2H-CuScO2 (P63/mmc) by r2SCAN's harmonic phonons, and in part a learned potential's expansion of a structure that it relaxed and DFT didn't -> zero-point shift of the gap, with r2SCAN's phonons -291 meV, shift of the gap at 300 K from the static crystal's, with r2SCAN's phonons -373 meV, change of the gap with temperature near 300 K, with r2SCAN's phonons -0.416 meV/K
SrAu2O4 (I41/a) by r2SCAN's harmonic phonons, and in part a learned potential's expansion of a structure that it relaxed and DFT didn't -> zero-point shift of the gap, with r2SCAN's phonons -290 meV, shift of the gap at 300 K from the static crystal's, with r2SCAN's phonons -412 meV, signed slope of the gap against temperature near 300 K -0.656 meV/K
HgSrO$_2$ (R$\bar{3}$m) by r2SCAN's harmonic phonons, and in part a learned potential's expansion of a structure that it relaxed and DFT didn't -> zero-point shift of the gap, with r2SCAN's phonons -335 meV, shift of the gap at 300 K from the static crystal's, with r2SCAN's phonons -531 meV, signed slope of the gap against temperature near 300 K -0.984 meV/K